r²SCAN+rVV10 run on intermetallic PdCu2Bi [P1] finished: density = 10.86 g/cm^3, decomposition energy (negative if stable) = 26 meV per atom, atomisation energy per atom = 3.94 eV atom⁻¹, D(EF) = 0.38 per eV per atom
r2SCAN meta-GGA run on barium strontium indium selenide BaSrIn2Se5 [Cc] finished: density = 4.75 g/cm^3, decomposition energy (negative if stable) = 91 meV per atom, atomisation energy per atom = 3.79 eV atom⁻¹
r2SCAN meta-GGA run on scandium molybdenum oxide Sc2MoO5 [C2/m] finished: density = 4.89 g/cm^3, atomisation energy per atom = 6.63 eV atom⁻¹
r2SCAN meta-GGA run on chromium niobium oxide CrNb9O7 [P4/mmm] finished: density = 7.45 g/cm^3, atomisation energy per atom = 6.55 eV atom⁻¹, D(EF) = 0.284 per eV per atom
r²SCAN+rVV10 run on GeSb2Se5 [P21/c], no spin finished: density = 5.22 g/cm^3, atomisation energy per atom = 3.17 eV atom⁻¹
r2SCAN meta-GGA run on gallium niobium nitride GaNb3N6 [P-3m1] finished: density = 6.04 g/cm^3, decomposition energy (negative if stable) = 141 meV per atom, atomisation energy per atom = 5.94 eV atom⁻¹
r2SCAN meta-GGA run on calcium magnesium rhodium oxide CaMgRh2O5 [Pbam] finished: density = 6.02 g/cm^3, decomposition energy (negative if stable) = 58 meV per atom, atomisation energy per atom = 5.10 eV atom⁻¹
r²SCAN+U run on Al2VO4 [I-42d] finished: density = 4.18 g/cm^3, decomposition energy (negative if stable) = 44 meV per atom